Simulation summary

When amorphous Ru₅₀Zr₅₀ with one Ru atom replaced by Hf (site average) is calculated with RPBE on r2SCAN geometries (remark: not checked against measurements; a learned potential made the glass; some hops differ from the host atom's; sites were chosen for an easy hop of the host's atom), the binding energy to a neighbouring Ru vacancy (positive if they attract) is -0.31 eV.
When amorphous Ru₇₀Ta₃₀ with one Ru atom replaced by Be (site average) is calculated with PBEsol on r2SCAN geometries (remark: not checked against measurements; a learned potential made the glass; some hops differ from the host atom's; sites were chosen for an easy hop of the host's atom), the binding energy to a neighbouring Ru vacancy (positive if they attract) is 0.02 eV.
When amorphous Ru₃₇Ta₃₇N₂₆ with one Ru atom replaced by Pd (site average) is calculated with RPBE on r2SCAN geometries (remark: not checked against measurements; a learned potential made the glass; only 2 sites gave a value; sites were chosen for an easy hop of the host's atom), the binding energy to a neighbouring Ru vacancy (positive if they attract) is 0.03 eV.
When Re on Ru's site in amorphous Ru72B28 (mean over sites) is calculated with RPBE on r2SCAN geometries (remark: not checked against measurements; a learned potential made the glass; sites were chosen for an easy hop of the host's atom), the binding energy to a neighbouring Ru vacancy (positive if they attract) is -0.08 eV and the barrier to hop into a neighbouring Ru vacancy is 0.86 eV.
We ran RPBE on r2SCAN geometries on amorphous Ru₅₀Ti₅₀ with one Ru atom replaced by Bi (site average) (remark: not checked against measurements; a learned potential made the glass; sites were chosen for an easy hop of the host's atom) and found that its binding energy to a neighbouring Ru vacancy (positive if they attract) is 0.60 eV.
When amorphous Ru₅₀Ta₅₀ with one Ru atom replaced by Y (site average) is calculated with DFT-r2SCAN (remark: not checked against measurements; a learned potential made the glass; only 1 site gave a value; sites were chosen for an easy hop of the host's atom), the binding energy to a neighbouring Ru vacancy (positive if they attract) is 0.73 eV.